According to HSE06, RbCd4P2Sb in R-3m has a theoretical smallest direct gap of 0.307 eV.

At the sX-LDA level, Ti2WS2Se4 in P3m1 (remark: doubtful: the gap is so narrow that the bands may be crossed or inverted) shows a theoretical smallest direct gap of 1.039 eV.

According to HSE06, Pb3P2Se6 in P-3 (-1% uniaxial strain along [1-100]) has a theoretical smallest direct gap of 1.898 eV, an energy relative to the unstrained cell of 0.265 meV/atom and a uniaxial stress, positive in tension of -0.255 GPa.

At the LDA level, ScAgHfSe4 in Imma shows a theoretical smallest direct gap of 0.169 eV.

According to HSE06+D3, CS2 in Cmce, no. 64 (1 GPa) has a theoretical smallest direct gap of 3.862 eV.

According to r2SCAN, AuScSe2 in P3m1, no. 156 (at the lattice parameters of AgScSe2) has a theoretical smallest direct gap of 0.981 eV.

At the N12-SX level, RbLi2BrCl2 in Immm shows a theoretical smallest direct gap of 6.167 eV.

At the M05-2X level, MgCdZn2Se4 in I-42m, no. 121 shows a theoretical smallest direct gap of 4.739 eV.

According to evGW0@r2SCAN, Sn3S5Se in R3, no. 146 has a theoretical smallest direct gap of 2.518 eV.

At the HSE06+D3(BJ) level, AsSBr in P-1, no. 2 (remark: doubtful: the cells may differ in a second way, such as a distortion that only some of them made, so their differences needn't come from the stated change) shows a theoretical smallest direct gap of 2.175 eV.

According to B3PW91, Hg3Zn3S4Se2 in P3m1, no. 156 (+1.5% uniaxial strain parallel to [11-20]) has a theoretical smallest direct gap of 1.017 eV.

According to r2SCAN, Pb2CdBeS4 in P3m1, no. 156 (at the lattice parameters of Pb2CdBeSe4) has a theoretical smallest direct gap of 1.241 eV.

At the evGW0@r2SCAN level, ZrGeO4 in P4/nbm, no. 125 ((001) biaxial strain, ε = +2%) shows a theoretical smallest direct gap of 5.326 eV.

At the HSE06 level, Bi6O8Se in R-3, no. 148 (at the lattice parameters of Bi6O8S) shows a theoretical smallest direct gap of 2.890 eV and a median energy of the optical transitions of 5.814 eV.

According to CAM-B3LYP, NaMg2AlSeS3 in Cm (+2% biaxial strain in the (010) plane, other dimensions held) has a theoretical smallest direct gap of 6.811 eV.

At the HSE06 level, Nb3VO10 in P1, no. 1 ((001) biaxial strain, ε = +1.6%) shows a theoretical smallest direct gap of 3.506 eV.

At the rMGGAC level, Cs3KAg2As2 in Pm shows a theoretical smallest direct gap of 1.474 eV.

At the r2SCAN0 level, Sn2Pb6Se6TeS in Imm2 shows a theoretical smallest direct gap of 0.991 eV.

According to HSE12, Sr2Ag2PSb in P-6m2, no. 187 (1 GPa) (remark: doubtful) has a theoretical smallest direct gap of 0.524 eV.

At the r2SCAN level, Zn3Hg2S4Te in Imm2 (-1.6% biaxial strain in the (001) plane) (remark: doubtful: the gap is so narrow that the bands may be crossed or inverted) shows a theoretical smallest direct gap of 0.297 eV.

At the DD-PBE0 level, SiC2N4 in Pn-3m, no. 224 ((111) biaxial strain, ε = +2.4%) shows a theoretical smallest direct gap of 7.308 eV and a median energy of the optical transitions of 10.08 eV.

When FeS (P-62c) is measured, the band gap is 0.1 eV (p-type). According to HSE06, FeS in P63/mmc, no. 194 (remark: doubtful) has a theoretical smallest direct gap of 1.061 eV.

At the r2SCAN level, MgBeSi2As4 in I-4 (-3% biaxial strain in the (001) plane) shows a theoretical smallest direct gap of 1.501 eV.

At the SOGGA11-X level, Al2TeSe in P63mc, no. 186 shows a theoretical smallest direct gap of 3.932 eV.